Formula; Space group; Case; Functional; Remark; Result
Ni3Al4; C2/m; (001)-oriented surface, thickness t = 4.6 Å; PBE; doubtful; DOS within ~0.2 eV of E_F 0.595 states/eV per atom
FeB-type YNi; Pnma; (001) surface, 10.8 Å film; r2SCAN; -; DOS within ~0.2 eV of E_F 0.560 states/eV per atom
PtPdSi2; Pmn21; (100)-oriented surface, thickness t = 7.2 Å; PBE; -; DOS within ~0.2 eV of E_F 0.406 states/eV per atom
Hf2TiC3; Immm; (001)-oriented surface, thickness t = 9.6 Å; PBE; -; DOS within ~0.2 eV of E_F 0.250 states/eV per atom
awaruite (Ni3Fe); -; (111)-oriented surface, thickness t = 8.1 Å; LDA; -; "DOS within ~0.2 eV of E_F 0.866 states/eV per atom; maximum spin magnetic moment on a single atom 2.832 μB"
L12 AuCu3; Pm-3m; -; PBE; -; "DOS within ~0.2 eV of E_F 0.293 states/eV per atom; Fermi-surface average of v_F 8.523 10⁵ m/s"
ZrTiSi2; Pmn21; -; LDA; -; DOS within ~0.2 eV of E_F 0.287 states/eV per atom
PtNiAl3; -; (11-20) film, about 8 Å thick; PBE; -; DOS within ~0.2 eV of E_F 0.348 states/eV per atom
CoNi2Cu3; Pmmm; (110)-oriented surface, thickness t = 6.2 Å; PBEsol; -; "DOS within ~0.2 eV of E_F 0.966 states/eV per atom; spin polarization around the Fermi energy -63.42 %; maximum spin magnetic moment on a single atom 1.796 μB"
RhCo; Pmmn; (100)-oriented surface, thickness t = 5.2 Å; optB88-vdW; -; "DOS within ~0.2 eV of E_F 1.519 states/eV per atom; spin polarization around the Fermi energy -11.25 %; maximum spin magnetic moment on a single atom 1.824 μB"
Hg; P6/mmm; -; PBE; -; "DOS within ~0.2 eV of E_F 0.142 states/eV per atom; Fermi-surface average of v_F 9.343 10⁵ m/s"
TiVSi4; F222; -; PBEsol; -; DOS within ~0.2 eV of E_F 0.325 states/eV per atom
TaMo3N4; C2/m; (010)-oriented surface, thickness t = 5.7 Å; PBEsol; -; DOS within ~0.2 eV of E_F 0.525 states/eV per atom
PtIn2; Fm-3m; -; PBE; -; "DOS within ~0.2 eV of E_F 0.394 states/eV per atom; Fermi-surface average of v_F 11.02 10⁵ m/s"
TiW2; P-3m1; (0001)-oriented surface, thickness t = 8.2 Å; PBEsol; -; DOS within ~0.2 eV of E_F 0.954 states/eV per atom
AgCu2Sn; P21/m; -; PBE+D3(BJ); -; DOS within ~0.2 eV of E_F 0.255 states/eV per atom
Ag2CoSn; P4/nmm; (100)-oriented surface, thickness t = 8.2 Å; PBE; -; DOS within ~0.2 eV of E_F 0.849 states/eV per atom
AgCuAl; P3m1; -; PBE; -; "DOS within ~0.2 eV of E_F 0.297 states/eV per atom; Fermi-surface average of v_F 9.440 10⁵ m/s"
orthorhombic TiNiSi; Pnma; (100)-oriented surface, thickness t = 12.2 Å; r2SCAN; -; DOS within ~0.2 eV of E_F 0.450 states/eV per atom
alpha-Zr; P63/mmc; (10-11) surface, 19.7 Å film; PBE; -; DOS within ~0.2 eV of E_F 1.252 states/eV per atom
CaFe2PAs; I4mm; (100) surface, 5.8 Å film; LDA; doubtful; DOS within ~0.2 eV of E_F 0.983 states/eV per atom
B1 vanadium monocarbide; -; (001)-oriented surface, thickness t = 14.4 Å; r2SCAN; -; DOS within ~0.2 eV of E_F 0.550 states/eV per atom
hexagonal close-packed rhenium; -; (11-20)-oriented surface, thickness t = 9.7 Å; PBE; -; DOS within ~0.2 eV of E_F 0.710 states/eV per atom
TiAl2; Cmmm; (010) surface, 12.1 Å film; PBEsol; -; DOS within ~0.2 eV of E_F 0.474 states/eV per atom